Si(OEt)4 adsorbed on Si0.5Ge0.5(100), with OH on each dimer's Si and H on its Ge, on alternate sides of the row, molecularly adsorbed at 0.82 per nm²
functional: r2SCAN+rVV10
remark: one random arrangement of the alloy
shortest H-bond distance r(H···O), surface-donated: 1.79 angstrom
maximum change in C–O bond length upon adsorption: 0.020 angstrom
maximum change in Si–O bond length upon adsorption: 0.019 angstrom

thermal ALD of Pt on Pt(111) from Pt(CH3)2(cod), then O2, then CH3OH, doses: 10 Pa for 2 s then 100 Pa for 10 s then 100 Pa for 10 s, with 5 s purges, cod: 1,5-cyclooctadiene
functional: a mean-field microkinetic model on rev-vdW-DF2 (worse than guessing on published processes)
remark: this model missed its lab check; depends on steps whose barriers are unknown; the precursor already loosens a ligand as it lands; the model has no sink for the precursor's carbon, so any that stays limits growth; self-limited growth, with solid C favoured
net Pt loading per cycle at T = 200 °C: 1.1 atoms/nm²

(111) surface of copper, initially bare, with 13.7 nitrogen atoms added per square nanometer, recoil ejection of N from the surface, PKA: outermost N with 4 N–Cu bonds to the surface, direction: outward normal, cell: 0.66 nm², temperature: 0 K
functional: r2SCAN+rVV10 on r2SCAN geometries
remark: the same calculation in r2SCAN missed its lab check on differences between elements' cohesive energies
neutral N removal energy at frozen geometry: 5.77 eV

glassy Ga2O3, Ga atom (bonded to 5 O; 3.52 Å from the defect) at interstitial H (charge -1; as H on metal; nearest metals Ga at 1.6 Å, Ga at 2.5 Å, Ga at 3.0 Å, Ga at 3.2 Å and Ga at 3.3 Å)
functional: r2SCAN
remark: not checked against measurements; a learned potential made the glass; usually not the lowest form at this charge; includes a lasting rearrangement of the glass; without the cell's charged background, about 0.2 eV higher per unit of positive charge; with the core hole its sign may differ
Ga 1s XPS binding energy shift (initial-state approximation) referenced to the mean of all Ga sites in the defect-free film: 0.03 eV
initial-state Ga 1s core-level binding energy shift relative to the same atom in the defect-free structure: -0.18 eV

hydroxylated α-quartz SiO2(0001) (9.7 geminal silanols/nm²), etch step (*O)SiF3 + CH3F(g) → *OCH3 + SiF4(g) (CH3F breaking the last Si-O back bond; once the site has reacted with 1 HF), simulation cell of 1.44 nm²
functional: r2SCAN+rVV10
remark: not checked against measurements; other bonds change too
energy of reaction for infinitely separated reactants and products: 0.37 eV
final-state energy relative to the separated reactants (products still adsorbed): 0.07 eV

reaction SiCl4* → SiCl3* + Cl* on Co/Si-terminated CoSi(100) precovered with 6.8 Cl per nm², in-plane cell area 1.17 nm²
functional: r2SCAN+rVV10//rev-vdW-DF2
remark: the same calculation in rev-vdW-DF2 missed its lab check on clean surfaces' barriers; the surface itself rearranges; the layer rearranges into a higher form than its reference, and a lower one may exist; DFT didn't follow the whole path; the slab's lower magnetic state isn't used
transition-state energy relative to the adsorbed reactant: 1.87 eV
transition-state energy referenced to the vapor-phase reactant: 1.46 eV

gaseous Cr(CO)4(PMe3), name: tetracarbonyl(trimethylphosphine)chromium
functional: B2GP-PLYP-D3(BJ)//ωB97X-D3(BJ)
remark: not checked against measurements; the double hybrid and the other functionals disagree; spin-contaminated
vertical EA: 0.39 eV

the gas-phase protolysis Ru(MeCp)2 + HI → Ru(MeCp)I + MeCpH, MeCpH: 1-methylcyclopentadiene
functional: ωB97X-D3(BJ)
new Ru–I bond length in the first product: 2.55 angstrom
MBO of the newly formed Ru–I bond in product 1: 0.97
q_Ru (Hirshfeld, product 1): 0.27 e
H–C internuclear separation for the new bond in the second-listed product: 1.11 angstrom
Mayer bond order (MBO) of the newly formed H–C bond in the second product: 0.92

the reactant complex of the gas-phase protolysis RuF5 + CH3CH2OH → Ru(CH3CH2O)F4 + HF, quartet
functional: ωB97X-D3(BJ)
separation of the hydrogen and fluorine atoms between which the reaction forms a bond: 2.51 angstrom
MBO of the H–F bond that forms in the reaction: 0.00

6-atom Co cluster on the bare GaN(10-10) surface, lowest-energy structure found, unreacted with the surface
functional: r2SCAN+rVV10
remark: this method missed its lab check; the intact adatom is only metastable; the flat form isn't level
energy per atom to break the cluster up completely into isolated adatoms on the surface: 0.76 eV
reaction energy for cluster(N) → cluster(N−1) + isolated adatom, all adsorbed: 0.89 eV

gas-phase dissociative electron attachment e⁻ + VCl3(NHtBu) → VCl3 + NHtBu⁻
functional: r2SCAN-D4//ωB97X-D3(BJ)
remark: not checked against measurements
thermochemical threshold Eth(0 K): 2.50 eV

alpha-quartz germanium oxide in P3121, no. 152, substitutional silicon on the germanium site neighboring substitutional silicon on the germanium site, charge 0, C1 symmetry, local vibrational mode: the 10th highest of 16, in a phonon gap
functional: r2SCAN
remark: its lab check passed, but had no case like this
harmonic isotope shift for ²⁸Si → ³⁰Si at both Si atoms of the defect: -7.6 cm^-1

In-Ga-O in the amorphous phase (In:Ga at. ratio 1:5), O atom (of a hydroxyl; neighbours Ga at 2.19 Å (which has 6 O), In at 2.25 Å (5 O), In at 2.31 Å (6 O); H at 0.971 Å; 0.97 Å from the defect) at interstitial H (charge +1; as a hydroxyl; nearest metals Ga at 2.5 Å, In at 2.6 Å, Ga at 2.6 Å, In at 2.6 Å and Ga at 2.7 Å), broadened by 1 eV, energy scale aligned to the experimental peak of ZnO
functional: r2SCAN with half a core hole
remark: such values missed their lab check; a learned potential made the glass
oxygen K-edge photoabsorption onset (defined by σ reaching 0.25 Mb): 533.59 eV
centroid energy of the O K-edge absorption spectrum between 528 and 548 eV: 539.80 eV
O K-edge XANES peak energy (peak 1 of 4): 536.9 eV
E_peak (O K-edge XAS, 2nd of 4 peaks): 538.8 eV
hν at O K-edge XAS peak 3 of 4: 542.2 eV
oxygen K-edge absorption peak energy (4th of 4 peaks): 545.9 eV

4H-carborundum, substitutional arsenic on the silicon site neighboring substitutional beryllium on the silicon site, 4H polytype, charge 0, spin 1/2, on the hexagonal site of Si and the quasi-cubic site of Si, about C1 symmetry, nucleus: C with 4 Si at 1.89 to 1.90 Å, 2.96 Å from the atom with the most spin
functional: DD-PBE0 on HSE06 geometries
A_iso(¹³C): 10.6 MHz
dipolar ¹³C hyperfine coupling constant T (A∥ = a_iso + 2T): 7.15 MHz
Voronoi spin population of the atom: 0.062 electrons

gas-phase dissociation TiH(iPr)3 → Ti(iPr)3 + H
functional: B2GP-PLYP-D3(BJ)//ωB97X-D3(BJ)
remark: not checked against measurements
bond strength (BDE, 0 K): 2.96 eV

cubic ordered ZnSe0.25S0.75 in P-43m, no. 215, substitutional molybdenum on the zinc site, ordered alloy
functional: r2SCAN
Q_Bader(Mo), q = +2: 1.47 e
Q_Bader(Mo), q = +1: 1.32 e
Q_Bader(Mo), q = 0: 1.09 e
Q_Bader(Mo), q = -1: 0.77 e

the reaction CH3CH2CH2* → CH3CH2CH* + H* on Rh(100)
functional: r2SCAN+rVV10//rev-vdW-DF2
remark: the same calculation in rev-vdW-DF2 missed its lab check
transition-state energy relative to the adsorbed reactant: 0.24 eV

Pca21 Hf0.5Zr0.5O2 with S replacing 1.56% of the anions, σ = 0, one Hf16Zr16O63S SQS supercell, coherent polarization reversal with polar/spacer layer exchange
functional: HSE06 on r2SCAN+rVV10 geometries
remark: not checked against measurements; may be too low, as this method's own top may lie elsewhere; another path to the same state is lower
switching barrier Eb: 44.2 meV per formula unit

the reaction CH3CHCH2NCH3* → CH3CHCHNCH3* + H* on Al/Cu-terminated θ-CuAl2(101)
functional: harmonic transition-state theory on optB88-vdW//rev-vdW-DF2
remark: the same calculation in rev-vdW-DF2 missed its lab check on barriers
log10(k_rev/s⁻¹) at 300 °C, per site at unit coverages: 4.3

bare Ag(111) substrate, ordered monolayer of the phosphonic acid C6H6F9O3P (R-PO(OH)2 → RPO3H* + ½ H2, R = 1H,1H,2H,2H-perfluorohexyl), molecules packed at 3.47 per nm², 1 to a cell
functional: optB88-vdW on rev-vdW-DF2 geometries
remark: not checked against measurements
reaction energy per molecule relative to the uncoated surface and gas-phase molecules (negative = favorable): -1.86 eV

bixbyite yttrium(III) oxide, substitutional calcium on the yttrium site, Y site with O coordination number 6 and average bond distance 2.28 Å, supercell moment 2 μB for charge +1, 1 μB for charge 0
functional: HSE06
remark: the same atoms are lower as another defect; the host also self-traps holes; such energies were too low in their lab check
vertical optical transition energy for hole ionization at q = +1: 1.57 eV

monoclinic ZrO2 in P21/c, C on O's site next to La on Zr's site, charge +3, at a 3-fold site of O, C1 symmetry, local vibrational mode: the 3rd highest of 3
functional: RPBE at r2SCAN's lattice
remark: its lab check passed, but had no case like this; the structure may be metastable in r2SCAN
ν_harm: 840 cm^-1

F_O-doped cubic SrTiO3 (Pm-3m) at 1.23% O-site occupancy (6.2×10^20 cm^-3), periodic charge-neutral doping, pristine r2SCAN lattice constants, SOC not included
functional: r2SCAN
remark: the same calculation in HSE06 missed its lab check; forms that distort the whole host were lower
Fermi level with the valence band maximum set to zero: 2.468 eV
m*e,opt: 0.737 m₀
unscreened Drude plasma energy: 1.08 eV

(001)-oriented tetragonal P4mm PbTiO3 sandwiched between SrO-terminated SrRuO3(001) (bottom) and Pt(001) (top), with the electrodes shorted, TiO2-ended film 17 cation planes thick, cubic perovskite SrRuO3 and fcc Pt in-plane matched to the film, abrupt single-domain, down-polarized state reached by spontaneous switching from up
functional: RPBE on r2SCAN+rVV10 geometries
remark: not checked against measurements; carriers spilled into the film in r2SCAN+rVV10, so barriers and fields reflect a pinned band edge, not the interface
out-of-plane E-field in the film (negative if depolarizing): -2.8 MV/cm

orthorhombic nickel monosilicide in Pnma, no. 62, substitutional beryllium on the nickel site, Δμi ≤ 0 and vacancy E_f ≥ 0 as the only bounds on the rich limits, no limits from other compounds
functional: RPBE on r2SCAN geometries
remark: not checked against measurements
solution energy of Be under Ni-rich conditions, relative to bulk Be: 1.84 eV
solution energy of Be under Si-rich conditions, relative to bulk Be: 0.92 eV

OsSi in Pm-3m, free-standing 3.09 nm thick (100) film, 21 atomic layers, both faces Si-terminated
functional: r2SCAN
remark: this method missed its lab check on elements' work functions; magnetic here, unlike the bulk, perhaps spuriously
workfunction ϕ: 5.25 eV

Ti(N(CH3)2)2Cl2 adsorbed on Al-terminated γ-TiAl(110) precovered with 7.3 CH3 per nm², in-plane cell area 1.37 nm²
functional: rev-vdW-DF2
remark: this method missed its lab check on clean surfaces; the surface itself rearranges; the layer rearranges into a lower form than its reference; an adsorbed state may be short-lived
adsorption energy, with more negative values meaning stronger binding: -0.46 eV

(110) surface of silicon with every outermost atom terminated by a single hydrogen atom, etch step (*Si)(*SiH)2Si• + SF6(g) → (*Si)(*SiH)2SiF + SF5(g) (the dangling bond taking F from SF6), simulation cell of 1.25 nm²
functional: transition-state theory on r2SCAN+rVV10
remark: this method missed its lab check on barriers; semilocal DFT tends to lower or remove radicals' barriers
log₁₀[r(1 Torr, 25 °C)/s⁻¹] for reaction from the gas phase (r per free site): 1.2
log₁₀[r(1 Torr, 250 °C)/s⁻¹] for reaction from the gas phase (r per free site): 2.3
log₁₀[r(1 Torr, 600 °C)/s⁻¹] for reaction from the gas phase (r per free site): 3.1
log10 of the forward rate constant (s⁻¹) at 25 °C, starting from the adsorbed reactant: 9.1
log10 of the forward rate constant (s⁻¹) at 250 °C, starting from the adsorbed reactant: 11.0

amorphous InGaZnO4 of low density (5.53 g/cm³), O atom (bonded to 2 In and 2 Ga; 2.74 Å from the defect) at an O vacancy with one H 3.2 Å away (charge -1; as H on metal; the missing O was bonded to 3 In and 1 Ga; the metals nearest to the vacant site are Zn at 1.4 Å, In at 1.8 Å, In at 2.3 Å, Ga at 3.0 Å and Ga at 3.5 Å)
functional: r2SCAN
remark: not checked against measurements; a learned potential made the glass; metals trap two of the electrons, and in HSE06 such forms are almost never as stable as charge +1; includes a lasting rearrangement of the glass; without the cell's charged background, about 0.2 eV higher per unit of positive charge; with the core hole its sign may differ
O 1s XPS binding energy shift (initial-state approximation) referenced to the mean of all O sites in the defect-free film: 0.57 eV
initial-state O 1s core-level binding energy shift relative to the same atom in the defect-free structure: 0.21 eV

monoclinic HfO2 (P21/c) alloyed with Ca and W at 3.12% and 3.12% of the metal sites, respectively, fully relaxed, single Hf30CaWO64 SQS
functional: r2SCAN+rVV10
average Born effective charge of Ca: 2.54 e
average Born effective charge of Hf: 5.15 e
average Born effective charge of W: 6.68 e
average Born effective charge of O: -2.56 e

hexagonal vanadium aluminium carbide in P63/mmc, no. 194, bound N–vacancy pair, with the vacancy on the Al site,
functional: RPBE on rescaled r2SCAN geometries
remark: not checked against measurements
log10 of the vacancy concentration per host atom required to trap 50% of the N at 100 °C: -5.0
log10 of the vacancy concentration per host atom required to trap 50% of the N at 400 °C: -3.4
log10 of the vacancy concentration per host atom required to trap 50% of the N at 800 °C: -2.6

ZrSiO4 in I41/amd, F on O's site next to Y on Zr's site, charge +1, spin 1/2, about C1 symmetry, nucleus: Y with 7 O at 2.15 to 2.62 Å and 1 F at 2.34 Å, part of the defect, 2.62 Å from the atom with the most spin
functional: r2SCAN on HSE06 geometries
Voronoi spin population of the atom: 0.001 electrons